DFT results

1. HfRhNiSn [F-43m]: r2SCAN-L ΔEf -0.6 eV/atom